A (0001)-oriented surface of 4H-germanium (hydrogen-terminated film, 6.6 Å thick) was studied in r2SCAN+D3(BJ), where its electron affinity equals 3.60 eV.
B1 sodium chloride was studied in DFT-PBEsol, where its average high-frequency dielectric constant equals 2.568, its isotropically averaged refractive index n(λ → ∞) equals 1.603 and its birefringence Δn (ne − no) equals 0.000. In the lab, it shows an electronic permittivity of 2.25 (NaCl structure, square of refractive index) and a refractive index of 1.544 (rocksalt, white light).
The neutral O interstitial in monoclinic GaB₆As [C2] (calculated in a cell of 32 atoms) was studied in r2SCAN+rVV10 (remark: doubtful: the average over energy may be far from the value at the Fermi level itself, and can even change the other way), where its near-Fermi-level density of states (DOS, window half-width ≈ 0.4 eV) equals 0.054 states/eV per atom.
monoclinic Ag₂As₂S₃Se₃ [Cm] was studied in PET-OMat-S (machine-learned potential), where its formation energy from the elements equals 0.01 eV/atom.
monoclinic TaAsP [C2/m] was studied in MACE-MPA-0 (machine-learned potential), where its shear modulus (VRH average) equals 80.14 GPa, its Young's modulus E in the Hill approximation equals 207.7 GPa, its Poisson's ratio (Hill) equals 0.296, its vL (polycrystal) equals 5.425 km s⁻¹, its polycrystalline shear wave velocity equals 2.921 km s⁻¹ and its Debye temperature ΘD from the average sound velocity equals 378.3 K.
Within DFT-PBEsol, a (101̄0)-oriented surface of hexagonal manganese bismuth (MnBi) [P6₃/mmc] (3.7 Å slab) is found to have an E_surf of 0.77 J/m2.
Within HSE06@PBE, a (0001)-oriented surface of trigonal tin dioxide (SnO₂) [P3₂21] (8.4 Å slab) is found to have a calculated direct gap Eg,dir of 3.538 eV. In experiments on SnO2 (P42/mnm), the band gap is 3.5 eV (n-type electrode).
Within DFT (LDA), a (110)-oriented surface of B2 PdCu (10.5 Å slab) is found to have an E_vac − EF of 5.44 eV.
Within DFT-PBE, tetragonal ordered KIn₀.₅Al₀.₅ [I4̄m2] is found to have a near-Fermi-level density of states (DOS, window half-width ≈ 0.4 eV) of 0.144 states/eV per atom.
Within DFT-PBEsol, a neutral vacant Zr site in zircon (ZrSiO₄) (36-atom supercell, referenced to the pure elements) (remark: doubtful) is found to have an energy of formation of 18.31 eV.
The (11-20) surface of AlVC2 [P63mc] (4.9 Å film) was studied in revPBE, where its electron affinity equals 3.76 eV.
A (100)-oriented surface of tetragonal BaLi₂GeS₄ [I4̄2m] (6.7 Å slab) was studied in DFT (r2SCAN), where its E_surf equals 0.47 J/m2.
A neutral vacant Ti site in tetragonal Ti₄H₅ [P4̄2m] (calculated in a cell of 36 atoms) was studied in DFT-PBE, where its near-Fermi-level density of states (DOS, window half-width ≈ 0.4 eV) equals 0.539 states/eV per atom.
A neutral Co vacancy (site 1 of 2) in Fe4Co3Ni [I4/mmm] (32-atom cell) was studied in DFT-PBE, where its near-Fermi-level density of states (DOS, window half-width ≈ 0.4 eV) equals 0.898 states/eV per atom, its spin polarization near EF equals -65.73 %, its total magnetic moment per cell equals 66.96 Bohr magnetons and its largest single-site spin moment (m_max) equals 2.835 Bohr magnetons.
A (100)-oriented surface of tetragonal Sr₂FeO₃Cl [P4/nmm] (5.8 Å slab) was studied in DFT-PBEsol (remark: not the ground state; doubtful: differences from other cells or methods may come from unequal k-meshes, smearings or other settings), where its largest single-site spin moment (m_max) equals 3.169 Bohr magnetons.
Within PET-OMat-S (machine-learned potential), a substitutional Al impurity at the Be site in cubic Be₄NiSi [F4̄3m] (1/16 substitution) is found to have an energy of substitution of 1.55 eV.
orthorhombic Ti₂CN [Cmmm] was studied in WC, where its near-Fermi-level density of states (DOS, window half-width ≈ 0.4 eV) equals 0.309 states/eV per atom.
A (112̄0)-oriented surface of trigonal ordered Mg₀.₅Zn₀.₅Te [P3m1] (4.4 Å slab) was studied in HSE06@PBE, where its E_vac − E_VBM equals 6.32 eV.
A (100)-oriented surface of tetragonal Zr₃Ga₂ [P4/mbm] (7.3 Å slab) was studied in DFT (LDA), where its E_vac − EF equals 4.01 eV.
A substitutional Al impurity at the Ge site (site 2 of 2) in tetragonal Ge₅HfN₈ [I4̄] (1/10 substitution) was studied in DFT (r2SCAN), where its total magnetic moment per cell equals 0.999 Bohr magnetons and its largest single-site spin moment (m_max) equals 0.070 Bohr magnetons.
Neutral Ga on the In site (site 1 of 3) in monoclinic In₃Ga₂AlN₆ [Cm] (calculated in a cell of 36 atoms) was studied in DFT-PBEsol, where its calculated maximum gap around the Fermi energy equals 0.762 eV and its calculated E_gap (HOMO-LUMO) equals 0.762 eV.
An ultrathin sheet of monoclinic ordered InSe₀.₇₅S₀.₂₅ [Cm] (2 monolayers) was studied in r2SCAN+D3(BJ), where its hole effective mass mh* harmonically averaged over directions equals 3.271 mₑ.
Within hybrid DFT (HSE06), a substitutional Bi impurity at the As site in rhombohedral ordered AlP₀.₅As₀.₅ [R3m] (1/13 substitution) is found to have a calculated maximum gap around the Fermi energy of 1.867 eV and a calculated E_gap (HOMO-LUMO) of 1.867 eV.
Within DFT-PBEsol, a (112̄0)-oriented surface of rhombohedral AuAgI₂ [R3m] (4.6 Å slab) is found to have an electron affinity of 3.42 eV.